{"formula": "Ac2Cs2SSe3", "sg": "Pm, no. 6", "xc": "PET-OMat-S (machine-learned potential)", "arithmetic mean of the Voigt and Reuss shear moduli [GPa]": 16.47, "Young's modulus (Voigt–Reuss–Hill average) [GPa]": 41.49, "highest phonon frequency at q = 0 for the cell used in the calculation [1/cm]": 187.7, "enthalpy of mixing ΔH_mix from the R-3m end members CsAcS2 and CsAcSe2 [meV/atom]": 2.903, "Poisson's ratio (Voigt–Reuss–Hill average)": 0.259, "aggregate compressional wave velocity V_P [km s⁻¹]": 3.080}
{"formula": "BeCd2Te4Zn", "sg": "R3m, no. 160", "case": "+1% biaxial strain in the (0001) plane", "xc": "DFT (PBEsol)", "remark": "without LO-TO splitting", "highest Γ-point phonon frequency [1/cm]": 461}
{"formula": "InGaBP3", "sg": "P3m1", "xc": "MACE-MPA-0 (machine-learned potential)", "elastic stiffness c44 [GPa]": 32.39, "Poisson's ratio (Voigt–Reuss–Hill average)": 0.312, "empirical Vickers hardness estimate [GPa]": 4.983, "aggregate compressional wave velocity V_P [km s⁻¹]": 5.426, "polycrystalline transverse sound velocity [km s⁻¹]": 2.833, "Debye temperature derived from elastic moduli [K]": 351.2}
{"formula": "CRu3Ti", "sg": "Pm-3m, no. 221", "case": "on the lattice of ZrRu3C", "xc": "MACE-MPA-0 (machine-learned potential)", "lowest q = 0 optical phonon frequency ν_opt (minus sign if imaginary) [1/cm]": -76.30}
{"formula": "MnPt4Ta2V", "sg": "Cmmm, no. 65", "xc": "HSEsol", "calculated electronic band gap [eV]": 0.00}
{"formula": "YPt2B2C", "sg": "I4/mmm", "xc": "DFT (LDA)", "density of electronic states g(E) within roughly 0.2 eV on either side of the Fermi level [states/eV per atom]": 0.358}
{"formula": "MoO6Sc2", "sg": "I-42m, no. 121", "xc": "DFT (PBEsol)", "cell volume per atom [Å3/atom]": 12.0}
{"formula": "NiAs-type MgTe", "sg": "P63/mmc", "case": "+1.5% biaxial strain in the (0001) plane", "xc": "r2SCAN+D3(BJ)-ATM", "E(ε) − E(0) [meV/atom]": 3.980, "avg. in-plane stress (+ = tension) [GPa]": 1.604}
{"formula": "InO3Sb", "sg": "R3c, no. 161", "xc": "DFT (r2SCAN)", "remark": "doubtful", "highest phonon frequency at q = 0 for the cell used in the calculation [1/cm]": 721.5}
{"formula": "AuV", "sg": "P4/mmm, no. 123", "xc": "DFT (PBEsol)", "directionally averaged resistivity–mean free path product [10⁻¹⁶ Ω m²]": 6.295, "basal-plane ρλ [10⁻¹⁶ Ω m²]": 5.262, "bulk resistivity × MFP, c direction [10⁻¹⁶ Ω m²]": 10.36, "Poisson's ratio (Voigt–Reuss–Hill average)": 0.331, "aggregate compressional wave velocity V_P [km s⁻¹]": 4.692, "polycrystalline transverse sound velocity [km s⁻¹]": 2.361}
{"formula": "AgBrCl", "sg": "P21/m, no. 11", "xc": "vdW-DF3-opt2", "formation enthalpy [eV/atom]": -0.49}
{"formula": "wurtzite magnesium selenide", "sg": "P63mc, no. 186", "case": "+1.5% biaxial strain in the (11-20) plane", "xc": "r2SCAN+rVV10", "cell volume per atom [Å3/atom]": 26.4}
{"formula": "Hg3PbS4", "sg": "P-43m", "xc": "DFT (r2SCAN)", "harmonic average of the effective mass of holes over crystal directions [m0]": 1.423, "highest phonon frequency at q = 0 for the cell used in the calculation [1/cm]": 261.7}
{"formula": "YCuSnSeS2", "sg": "Cc", "xc": "DFT (PBEsol)", "harmonic average of the effective mass of holes over crystal directions [m0]": 0.641, "arithmetic mean of the Voigt and Reuss shear moduli [GPa]": 27.22, "Young's modulus (Voigt–Reuss–Hill average) [GPa]": 67.19, "highest phonon frequency at q = 0 for the cell used in the calculation [1/cm]": 295.8, "enthalpy of mixing ΔH_mix from the Ama2 end members YCuSnS3 and YCuSnSe3 [meV/atom]": -4.341, "Poisson's ratio (Voigt–Reuss–Hill average)": 0.234}
{"formula": "Ag2SbTe", "sg": "P-6m2, no. 187", "xc": "DFT (r2SCAN)", "formation enthalpy [eV/atom]": 0.07}
{"formula": "Au2Cs2S3SeZr", "sg": "P1, no. 1", "xc": "DFT (PBEsol)", "K_0 [GPa]": 31}